When the gas-phase reaction SiPh(OMe)3 + NH3 → Si(NH2)(OMe)3 + C6H6 is calculated with r2SCAN-D4//PBE0-D3(BJ) (remark: not checked against measurements), the 298 K reaction enthalpy is -58.4 kJ/mol. We ran HSE06-D3//r2SCAN+rVV10 on adsorbed XeF₂ on hydroxylated alpha-Al₂O₃(0001), 15.3 bridging OH/nm² (molecularly adsorbed at 0.73 per nm²) (remark: not checked against measurements) and found that its Ead (negative values indicate attraction to the surface) is -0.59 eV. When the gas-phase protolysis MoH2Cp2 + N2H4 → MoH(NH2NH)Cp2 + H2 is calculated with r2SCAN-D4 on a saddle from the learned potential OrbMol-v2 (remark: not checked against measurements; DFT didn't confirm this saddle), the Eel(TS) − Eel(separated reactants) for singlet step 2 of 2 is 210.4 kJ/mol. When the acetic acid attack in water that cleaves the Si–O bond of a Si(OH)₃-OSiH₃ cluster used to model SiO₂ (microsolvated by 3 extra waters, 1 mol/L etchant, associative route) is calculated with B3LYP-D4/C-PCM (remark: this method missed its lab check), the Gibbs free energy rise ΔG (25 °C, between the two barrier-defining points of ωB97M-V) is 71.9 kJ/mol. We ran r2SCAN+rVV10 on SiBr₄ on O-precovered Ru(0001) (quarter monolayer, hcp hollows, 2×2 periodicity) (molecularly adsorbed at 0.99 per nm²) (remark: not checked against measurements; at best metastable, as a reacted form is lower in r2SCAN+rVV10) and found that its Ead (negative values indicate attraction to the surface) is -1.89 eV. When gaseous Si2Me6 (name: hexamethyldisilane) is calculated with CCSD(T)//ωB97X-D3(BJ) (remark: not checked against measurements), the IE_v is 8.78 eV and the adiabatic ionization energy (AIE) is 7.87 eV. We ran PBEsol (partly with r2SCAN force constants) + T-matrix on interstitial Fe in wurtzite AlN in P63mc (neutral, 2 unpaired electrons) (remark: not checked against measurements; leaves out scattering by the defect's spin or reorientation) and found that its resonant frequency of phonon–defect scattering is 3.4 THz. We ran DFT (r2SCAN) on hydrogen interstitial defect in amorphous In-Ga-Zn oxide of metal composition In:Ga:Zn = 1:1:2 (-1 charge state, hydroxyl O coordinated to Ga (1.88 Å), Zn (2.03 Å) and In (2.30 Å), H 1.51 Å from its second-nearest O) (remark: a learned potential made the glass; this method's wavenumbers just missed their lab check) and found that its harmonic vibrational frequency of the O-H stretch is 2446 cm⁻¹, its O-H bond length is 1.033 Å and its Bader atomic charge of H is 0.63 e. When a short-circuited Nb(110)/Hf₀.₅Zr₀.₅O₂(001)/Nb(110) capacitor with a polar Pca2_1 film (8 cation planes thick, ordered alloy, bcc Nb strained to fit the film, abrupt single-domain model, polarization counted from cubic fluorite, planes counted from the interface that the polarization points away from) is calculated with r2SCAN+rVV10 (remark: not checked against measurements), the cation ⟨q_Bader⟩ in cation layer 1 is 2.35 e, the cation ⟨q_Bader⟩ in cation layer 2 is 2.67 e, the cation ⟨q_Bader⟩ in cation layer 3 is 2.67 e, the cation ⟨q_Bader⟩ in cation layer 4 is 2.67 e, the cation ⟨q_Bader⟩ in cation layer 5 is 2.67 e and the cation ⟨q_Bader⟩ in cation layer 6 is 2.67 e. When a surface Mo atom (bonded to 10 Mo, and to Ga of the adsorbate; level with the adsorbate-free surface's top heavy atom; one of 3 alike) beside reacted GaMe3 (split into CH3Ga (on Mo) and 2 × CH3 (on Mo)) on adsorbate-free Mo (110) facet (adsorbate coverage of 0.89 per nm²) is calculated with RPBE ΔSCF on r2SCAN+rVV10 geometries (remark: its lab check passed, but had no case like this; other products may be lower), the Fermi-referenced Mo 3d5/2 XPS binding energy calibrated to a single measured peak is 227.58 eV and the ΔEB(Mo 3d5/2) relative to the substrate line is -0.32 eV. When HfCl₄ on a-HfO₂ with 6.7 F per nm² (molecularly adsorbed at 0.84 per nm²) is calculated with RPA+rSE@PBEsol//r2SCAN+rVV10 (remark: not checked against measurements; one small patch, and a learned potential made the glass; the surface is metastable, as it has a lower form; a bond of the surface opens), the Ead (negative values indicate attraction to the surface) is -1.93 eV. When the electron-impact fragmentation of CoOF₂ gas into the cation CoF₂⁺ and the atomic anion O⁻ is calculated with r2SCAN-D4//ωB97X-D3(BJ) (remark: not checked against measurements), the thermodynamic energy threshold E_thr at 0 K is 12.06 eV.